Computed values

r²SCAN+rVV10 run on C9H9Cl3 (space group P-1) finished: DOS effective mass md* of the conduction band = 3.6 m₀, effective density of states in the conduction band at 300 K = 1.7e+20 cm⁻³, gap to the next-higher conduction band = 0.04 eV, hole effective mass = 7.4 m₀, valence-band density-of-states effective mass = 9.2 m₀, hole effective density of states (Nv) at 300 K = 7e+20 cm⁻³
r²SCAN run on RhCr (space group C2/m) finished: ΔEf = -0.12 eV/atom
r²SCAN run on Ni2Hf3Si3 (space group Cmcm) finished: single-crystal elastic constant C11 = 297 GPa, single-crystal elastic constant C12 = 150 GPa, single-crystal elastic constant C13 = 95.6 GPa, single-crystal elastic constant C22 = 266 GPa, single-crystal elastic constant C23 = 118 GPa, single-crystal elastic constant C33 = 326 GPa
r²SCAN run on NbRuB3 (space group Cmcm) finished: D(EF) = 0.36 per eV per atom
r²SCAN run on La2Rh3PdGe4 (space group P-4m2) finished: average Bader volume of La = 20.9 Å³, average Bader volume of Rh = 20.2 Å³, average Bader volume of Pd = 19.3 Å³, average Bader volume of Ge = 16.7 Å³
r²SCAN run on GaAuSc (space group P-62m) finished: reflectance trough wavelength = 460 nm, dip reflectance = 50 %
r²SCAN+rVV10 run on C7H7N3O2S (space group P-1) finished: single-crystal elastic constant C11 = 21.8 GPa, single-crystal elastic constant C12 = 17.8 GPa, single-crystal elastic constant C13 = 11.6 GPa, single-crystal elastic constant C22 = 24.2 GPa, single-crystal elastic constant C23 = 15.0 GPa, single-crystal elastic constant C33 = 27.5 GPa
r²SCAN run on AlBaF6 (space group Fm-3m) finished: 5p-projected electron count per Ba site in the occupied bands = 5.9, DOS-weighted average of E − E_VBM over occupied Ba 5p states = -8.48 eV, 3p-projected electron count per Al site in the occupied bands = 0.4, DOS-weighted average of E − E_VBM over occupied Al 3p states = -2.67 eV, 2p-projected electron count per F site in the occupied bands = 5.8, DOS-weighted average of E − E_VBM over occupied F 2p states = -1.45 eV
r²SCAN run on AlGa2Y5 (space group I4/mcm) finished: dNN(Ga–Ga) = 2.65 Å, distance between the nearest yttrium and gallium atoms = 3.06 Å, distance between the nearest yttrium and aluminum atoms = 3.23 Å
r²SCAN run on NiMgY (space group P-62m) finished: ωp = 3.20 eV, vF,rms = 2.88 ×10⁵ m/s, ρ·λ = 15.8 ×10⁻¹⁶ Ω m², minimum plasma frequency = 2.60 eV, plasma frequency along the direction where it is highest = 4.15 eV, best-axis ρλ = 9.47 ×10⁻¹⁶ Ω m²
r²SCAN run on AuCuSi2 (space group P2/m) finished: Cu 3d partial density of states at the Fermi level per eV per Cu atom = 0.046, Au 5d partial density of states at the Fermi level per eV per Au atom = 0.029, Si 3p partial density of states at the Fermi level per eV per Si atom = 0.12
r²SCAN run on Tm2S3 (space group Pnma) (remark: 4f levels left out) finished: ∂Eg/∂p = -42.5 meV/GPa, calculated slope of Eg versus the natural logarithm of volume = 3.74 eV, calculated direct-gap volume deformation potential aV = 3.74 eV, bulk modulus = 88.0 GPa